First-principles data

gas-phase dissociative electron attachment e⁻ + Mg(OH)(OiPr) → Mg(OH)⁻ + OiPr / r2SCAN-D4//ωB97X-D3(BJ) (remark: not checked against measurements) / thermodynamic threshold energy at 0 K: 2.83 eV